Calculated properties

[SevenNet-l3i5 (machine-learned potential)] Ta2PdSi2 in P4/mbm: single-crystal elastic constant C44 = 87.09 GPa, Poisson's ratio (Voigt–Reuss–Hill average) = 0.362, polycrystalline P-wave velocity = 4.796 km/s, polycrystalline transverse sound velocity = 2.233 km/s, Debye temperature from elastic wave velocities = 301.9 K
[SevenNet-l3i5 (machine-learned potential)] GaSc₃N₃As in P3m1, trigonal, fixed GaIn₃N₃As cell: single-crystal elastic constant C44 = 24.51 GPa, Poisson's ratio (Voigt–Reuss–Hill average) = 0.372
[MACE-MPA-0 (machine-learned potential)] Co₂PdSi₂ in P4/mbm, tetragonal: single-crystal elastic constant C44 = 62.66 GPa, Poisson's ratio (Voigt–Reuss–Hill average) = 0.346, polycrystalline P-wave velocity = 6.002 km/s, polycrystalline transverse sound velocity = 2.914 km/s, Debye temperature from elastic wave velocities = 429.9 K
[vdW-DF2] In2Al4As3Sb3 in P3m1: single-crystal elastic constant C44 = 22.53 GPa, Poisson's ratio (Voigt–Reuss–Hill average) = 0.247, empirical-model Hv = 3.732 GPa, polycrystalline P-wave velocity = 4.213 km/s, polycrystalline transverse sound velocity = 2.441 km/s, Debye temperature from elastic wave velocities = 256.9 K
[MACE-MPA-0 (machine-learned potential)] Ti4MnPd3 in P4/mmm: single-crystal elastic constant C44 = 56.68 GPa, Poisson's ratio (Voigt–Reuss–Hill average) = 0.363, polycrystalline P-wave velocity = 5.221 km/s, polycrystalline transverse sound velocity = 2.419 km/s, Debye temperature from elastic wave velocities = 328.6 K
[PBEsol] MnV₅Cr₂ in I4/mmm, tetragonal, fixed TiV₅Cr₂ cell: single-crystal elastic constant C44 = 21.65 GPa, maximum atom-resolved spin moment = 0.000 μB, polycrystalline P-wave velocity = 5.924 km/s, polycrystalline transverse sound velocity = 2.501 km/s, Debye temperature from elastic wave velocities = 360.1 K
[SevenNet-l3i5 (machine-learned potential)] Ir2PtPd in P4/mmm: single-crystal elastic constant C44 = 96.17 GPa, Poisson's ratio (Voigt–Reuss–Hill average) = 0.364, polycrystalline P-wave velocity = 4.456 km/s, polycrystalline transverse sound velocity = 2.061 km/s, Debye temperature from elastic wave velocities = 280.1 K
[SevenNet-l3i5 (machine-learned potential)] MnRh₂Cd₄ in P4/mmm, tetragonal, fixed MnRh₂Ga₄ cell: single-crystal elastic constant C44 = 49.30 GPa, Poisson's ratio (Voigt–Reuss–Hill average) = 0.438, polycrystalline P-wave velocity = 4.428 km/s, polycrystalline transverse sound velocity = 1.467 km/s, Debye temperature from elastic wave velocities = 200.6 K
[r2SCAN] Au₂CdSiTe₄ in I4̄2m, tetragonal: single-crystal elastic constant C44 = 21.83 GPa, Poisson's ratio (Voigt–Reuss–Hill average) = 0.360, polycrystalline P-wave velocity = 3.245 km/s, polycrystalline transverse sound velocity = 1.516 km/s, Debye temperature from elastic wave velocities = 162.0 K
[PET-OMat-S (machine-learned potential)] Cu₃Bi in I4/mmm, tetragonal, fixed Ni₃Bi cell: single-crystal elastic constant C44 = 8.14 GPa, Poisson's ratio (Voigt–Reuss–Hill average) = 0.448, polycrystalline P-wave velocity = 4.008 km/s, polycrystalline transverse sound velocity = 1.235 km/s, Debye temperature from elastic wave velocities = 174.0 K
[PET-OMat-S (machine-learned potential)] NaLaIn₂I₆ in R3, rhombohedral: single-crystal elastic constant C44 = 4.36 GPa, Poisson's ratio (Voigt–Reuss–Hill average) = 0.370, polycrystalline P-wave velocity = 1.919 km/s, polycrystalline transverse sound velocity = 0.870 km/s, Debye temperature from elastic wave velocities = 81.04 K
[PET-OMat-S (machine-learned potential)] Co₃Zn₂Al in I4/mmm, tetragonal: single-crystal elastic constant C44 = 126.4 GPa, Poisson's ratio (Voigt–Reuss–Hill average) = 0.281, polycrystalline P-wave velocity = 5.891 km/s, polycrystalline transverse sound velocity = 3.250 km/s, Debye temperature from elastic wave velocities = 473.6 K